Calculated properties

NbTi4Mo5 (space group P4/mmm, tetragonal) was studied in PET-OMat-S (machine-learned potential), where its Voigt–Reuss–Hill shear modulus equals 8.84 GPa, its VRH Young's modulus equals 26.07 GPa, its single-crystal elastic constant C11 equals 222.1 GPa, its single-crystal elastic constant C12 equals 143.8 GPa, its single-crystal elastic constant C13 equals 151.7 GPa and its single-crystal elastic constant C33 equals 216.9 GPa.
CdOsF6 (space group R-3) was studied in SevenNet-0 (machine-learned potential), where its Voigt–Reuss–Hill shear modulus equals 11.15 GPa, its VRH Young's modulus equals 26.92 GPa, its single-crystal elastic constant C11 equals 24.81 GPa, its single-crystal elastic constant C12 equals 3.01 GPa, its single-crystal elastic constant C13 equals 14.02 GPa and its single-crystal elastic constant C33 equals 38.88 GPa.
Within PBEsol, Ga5P2AsSb2 (space group Imm2, orthorhombic) is found to have a Voigt–Reuss–Hill shear modulus of 39.65 GPa, a VRH Young's modulus of 99.00 GPa, a Poisson's ratio (Voigt–Reuss–Hill average) of 0.248, an empirically estimated Vickers hardness of 5.987 GPa and a polycrystalline longitudinal sound velocity of 4.827 km/s.
Ag5Al4 (space group Immm, orthorhombic) was studied in EAM (force field), where its Voigt–Reuss–Hill shear modulus equals 29.61 GPa, its VRH Young's modulus equals 81.33 GPa, its single-crystal elastic constant C11 equals 157.9 GPa, its single-crystal elastic constant C12 equals 72.64 GPa, its single-crystal elastic constant C13 equals 93.28 GPa and its single-crystal elastic constant C33 equals 129.1 GPa.
CuBi2O6 (space group C2, monoclinic) was studied in MACE-MPA-0 (machine-learned potential), where its Voigt–Reuss–Hill shear modulus equals 35.15 GPa, its VRH Young's modulus equals 88.29 GPa, its Poisson's ratio (Voigt–Reuss–Hill average) equals 0.256, its polycrystalline longitudinal sound velocity equals 3.699 km/s, its S-wave velocity of the polycrystalline material equals 2.119 km/s and its θD^el equals 293.6 K.
AcRuCoO6 (space group P312) was studied in PET-OMat-S (machine-learned potential), where its Voigt–Reuss–Hill shear modulus equals 40.83 GPa, its VRH Young's modulus equals 110.7 GPa, its single-crystal elastic constant C11 equals 214.4 GPa, its single-crystal elastic constant C12 equals 118.2 GPa, its single-crystal elastic constant C13 equals 85.81 GPa and its single-crystal elastic constant C33 equals 160.1 GPa.
Within PBEsol, Cs4KCuO2Te (space group P4/mmm) is found to have a Voigt–Reuss–Hill shear modulus of 7.50 GPa, a VRH Young's modulus of 20.06 GPa, a single-crystal elastic constant C11 of 36.59 GPa, a single-crystal elastic constant C12 of 8.61 GPa and a single-crystal elastic constant C13 of 13.45 GPa.
Within EAM (force field), TiCo2Al5 (space group I4/mmm, tetragonal) (remark: doubtful: it relaxed to a cell whose proportions differ from the given one's by over 8%) is found to have a Voigt–Reuss–Hill shear modulus of 36.55 GPa, a VRH Young's modulus of 94.71 GPa, a single-crystal elastic constant C11 of 126.7 GPa, a single-crystal elastic constant C12 of 67.68 GPa, a single-crystal elastic constant C13 of 61.32 GPa and a single-crystal elastic constant C33 of 82.85 GPa.
BaNiGe2 (space group Cmcm, orthorhombic) was studied in SevenNet-l3i5 (machine-learned potential), where its Voigt–Reuss–Hill shear modulus equals 19.14 GPa, its VRH Young's modulus equals 51.66 GPa, its Poisson's ratio (Voigt–Reuss–Hill average) equals 0.350, its polycrystalline longitudinal sound velocity equals 3.597 km/s, its S-wave velocity of the polycrystalline material equals 1.730 km/s and its θD^el equals 206.2 K.
Within PET-OMat-S (machine-learned potential), Ag2Zn3Ga3 (space group R32, rhombohedral) is found to have a Voigt–Reuss–Hill shear modulus of 16.07 GPa, a VRH Young's modulus of 44.64 GPa, a single-crystal elastic constant C11 of 87.97 GPa, a single-crystal elastic constant C12 of 55.20 GPa, a single-crystal elastic constant C13 of 59.56 GPa and a single-crystal elastic constant C33 of 79.21 GPa.
Within MACE-MPA-0 (machine-learned potential), Zr4C2PSe (space group P-6m2, hexagonal) is found to have a Voigt–Reuss–Hill shear modulus of 97.21 GPa, a VRH Young's modulus of 242.3 GPa, a single-crystal elastic constant C11 of 272.1 GPa, a single-crystal elastic constant C12 of 83.94 GPa, a single-crystal elastic constant C13 of 108.5 GPa and a single-crystal elastic constant C33 of 289.1 GPa.
AgCu7 (space group Fm-3m) was studied in EAM (force field), where its Voigt–Reuss–Hill shear modulus equals 20.90 GPa, its VRH Young's modulus equals 59.07 GPa, its single-crystal elastic constant C11 equals 121.5 GPa, its single-crystal elastic constant C12 equals 108.6 GPa, its single-crystal elastic constant C44 equals 43.50 GPa and its Poisson's ratio (Voigt–Reuss–Hill average) equals 0.413.
CuZnAlSe3 (space group Cm, monoclinic) was studied in MACE-MPA-0 (machine-learned potential), where its Voigt–Reuss–Hill shear modulus equals 22.07 GPa, its VRH Young's modulus equals 58.36 GPa, its Poisson's ratio (Voigt–Reuss–Hill average) equals 0.322, its polycrystalline longitudinal sound velocity equals 4.210 km/s, its S-wave velocity of the polycrystalline material equals 2.155 km/s and its θD^el equals 253.2 K.
Within PET-OMat-S+D3(BJ) (machine-learned potential), InGaCl6 (space group C2, monoclinic) (in the InAlCl6 lattice) is found to have a Voigt–Reuss–Hill shear modulus of 9.22 GPa, a VRH Young's modulus of 23.73 GPa and a Poisson's ratio (Voigt–Reuss–Hill average) of 0.287.
Within PET-OMAD-S (machine-learned potential), Ga2Al4N3P3 (space group Cm, monoclinic) is found to have a Voigt–Reuss–Hill shear modulus of 61.26 GPa, a VRH Young's modulus of 156.7 GPa, a Poisson's ratio (Voigt–Reuss–Hill average) of 0.279, an empirically estimated Vickers hardness of 9.250 GPa, a polycrystalline longitudinal sound velocity of 7.528 km/s and a S-wave velocity of the polycrystalline material of 4.168 km/s.
LaHfBiO6 (space group P312, trigonal) was studied in MACE-MPA-0 (machine-learned potential), where its Voigt–Reuss–Hill shear modulus equals 45.82 GPa, its VRH Young's modulus equals 121.8 GPa, its single-crystal elastic constant C11 equals 214.2 GPa, its single-crystal elastic constant C12 equals 114.1 GPa, its single-crystal elastic constant C13 equals 88.85 GPa and its single-crystal elastic constant C33 equals 122.7 GPa.
Within SevenNet-0 (machine-learned potential), FeCuNi5 (space group Imm2, orthorhombic) is found to have a Voigt–Reuss–Hill shear modulus of 68.34 GPa, a VRH Young's modulus of 182.8 GPa, a Poisson's ratio (Voigt–Reuss–Hill average) of 0.338, a polycrystalline longitudinal sound velocity of 5.576 km/s, a S-wave velocity of the polycrystalline material of 2.759 km/s and a θD^el of 415.7 K.
Within MACE-MPA-0 (machine-learned potential), Ba4AsO6 (space group R-3c, rhombohedral) is found to have a Voigt–Reuss–Hill shear modulus of 34.09 GPa, a VRH Young's modulus of 86.69 GPa, a single-crystal elastic constant C11 of 103.6 GPa, a single-crystal elastic constant C12 of 43.05 GPa, a single-crystal elastic constant C13 of 30.32 GPa and a single-crystal elastic constant C33 of 160.2 GPa.
TiWV2C4 (space group C2/m, monoclinic) was studied in PET-OMat-S (machine-learned potential), where its Voigt–Reuss–Hill shear modulus equals 194.4 GPa, its VRH Young's modulus equals 472.4 GPa, its Poisson's ratio (Voigt–Reuss–Hill average) equals 0.215, its polycrystalline longitudinal sound velocity equals 8.078 km/s, its S-wave velocity of the polycrystalline material equals 4.868 km/s and its θD^el equals 752.6 K.
Within EAM (force field), Ni3CuAl2 (space group P3m1, trigonal) (remark: doubtful: it relaxed to a cell whose proportions differ from the given one's by over 8%) is found to have a Voigt–Reuss–Hill shear modulus of 29.38 GPa, a VRH Young's modulus of 76.54 GPa, a single-crystal elastic constant C11 of 117.8 GPa, a single-crystal elastic constant C12 of 44.80 GPa, a single-crystal elastic constant C13 of 31.40 GPa and a single-crystal elastic constant C33 of 130.3 GPa.
Within MACE-MPA-0 (machine-learned potential), Mn13CoIr2 (space group P4/mmm) is found to have a Voigt–Reuss–Hill shear modulus of 95.34 GPa, a VRH Young's modulus of 231.1 GPa, a single-crystal elastic constant C11 of 297.1 GPa, a single-crystal elastic constant C12 of 16.56 GPa, a single-crystal elastic constant C13 of 94.54 GPa and a single-crystal elastic constant C33 of 199.9 GPa.
Within SevenNet-l3i5 (machine-learned potential), CsCl-type plutonium monotelluride is found to have a Voigt–Reuss–Hill shear modulus of 18.17 GPa, a VRH Young's modulus of 49.99 GPa, a single-crystal elastic constant C11 of 107.7 GPa, a single-crystal elastic constant C12 of 46.48 GPa, a single-crystal elastic constant C44 of 12.64 GPa and a Poisson's ratio (Voigt–Reuss–Hill average) of 0.375.
Within SevenNet-0 (machine-learned potential), LaCdIn5 (space group P4/mmm) is found to have a Voigt–Reuss–Hill shear modulus of 9.08 GPa, a VRH Young's modulus of 25.21 GPa, a single-crystal elastic constant C11 of 47.84 GPa, a single-crystal elastic constant C12 of 27.94 GPa, a single-crystal elastic constant C13 of 35.30 GPa and a single-crystal elastic constant C33 of 45.91 GPa.
Within PET-OMat-S (machine-learned potential), Ta2Hf3CrN6 (space group C2/m, monoclinic) is found to have a Voigt–Reuss–Hill shear modulus of 137.0 GPa, a VRH Young's modulus of 349.4 GPa, a Poisson's ratio (Voigt–Reuss–Hill average) of 0.275, a polycrystalline longitudinal sound velocity of 5.872 km/s, a S-wave velocity of the polycrystalline material of 3.269 km/s and a θD^el of 485.1 K.
Within MACE-MPA-0 (machine-learned potential), VNi5Cu2 (space group I4/mmm, tetragonal) is found to have a Voigt–Reuss–Hill shear modulus of 91.67 GPa, a VRH Young's modulus of 235.4 GPa, a single-crystal elastic constant C11 of 261.7 GPa, a single-crystal elastic constant C12 of 151.1 GPa, a single-crystal elastic constant C13 of 138.2 GPa and a single-crystal elastic constant C33 of 258.6 GPa.
Within PBEsol, ilmenite cadmium metastannate is found to have a Voigt–Reuss–Hill shear modulus of 45.39 GPa, a VRH Young's modulus of 123.2 GPa, a single-crystal elastic constant C11 of 259.4 GPa, a single-crystal elastic constant C12 of 137.9 GPa and a single-crystal elastic constant C13 of 95.05 GPa.
Within MACE-MPA-0 (machine-learned potential), Ti2Nb7 (space group C2/m, monoclinic) (2 GPa) is found to have a Voigt–Reuss–Hill shear modulus of 13.38 GPa, a VRH Young's modulus of 38.99 GPa, a Poisson's ratio (Voigt–Reuss–Hill average) of 0.456, a polycrystalline longitudinal sound velocity of 4.646 km/s, a S-wave velocity of the polycrystalline material of 1.315 km/s and a θD^el of 171.1 K.
Within PET-OMat-S (machine-learned potential), CsNa2Sb (space group R-3m, rhombohedral) is found to have a Voigt–Reuss–Hill shear modulus of 7.24 GPa, a VRH Young's modulus of 17.40 GPa, a single-crystal elastic constant C11 of 36.07 GPa, a single-crystal elastic constant C12 of 9.16 GPa, a single-crystal elastic constant C13 of 0.81 GPa and a single-crystal elastic constant C33 of 10.97 GPa.
BeMg2Te3 (space group Cmc2_1, orthorhombic) was studied in PET-OMAD-S+D3(BJ) (machine-learned potential), where its Voigt–Reuss–Hill shear modulus equals 16.57 GPa, its VRH Young's modulus equals 44.31 GPa, its Poisson's ratio (Voigt–Reuss–Hill average) equals 0.337, its polycrystalline longitudinal sound velocity equals 3.938 km/s, its S-wave velocity of the polycrystalline material equals 1.952 km/s and its θD^el equals 214.7 K.
Within PET-OMAD-S (machine-learned potential), Sc2Al6AsP3 (space group Amm2, orthorhombic) (remark: doubtful: it relaxed to a cell whose proportions differ from the given one's by over 8%) is found to have a Voigt–Reuss–Hill shear modulus of 14.12 GPa, a VRH Young's modulus of 39.61 GPa, a Poisson's ratio (Voigt–Reuss–Hill average) of 0.403, a polycrystalline longitudinal sound velocity of 5.015 km/s, a S-wave velocity of the polycrystalline material of 2.023 km/s and a θD^el of 266.1 K.
Within PET-OMat-S (machine-learned potential), SrMnNiSi2 (space group C2, monoclinic) is found to have a Voigt–Reuss–Hill shear modulus of 45.22 GPa, a VRH Young's modulus of 106.7 GPa, a Poisson's ratio (Voigt–Reuss–Hill average) of 0.180, a polycrystalline longitudinal sound velocity of 4.800 km/s, a S-wave velocity of the polycrystalline material of 2.999 km/s and a θD^el of 382.5 K.
Within PET-MAD-S 1.6 (machine-learned potential), Pb2SnSSe2 (space group P-3m1, trigonal) is found to have a Voigt–Reuss–Hill shear modulus of 24.97 GPa, a VRH Young's modulus of 64.38 GPa, a single-crystal elastic constant C11 of 83.00 GPa, a single-crystal elastic constant C12 of 29.05 GPa, a single-crystal elastic constant C13 of 40.98 GPa and a single-crystal elastic constant C33 of 70.20 GPa.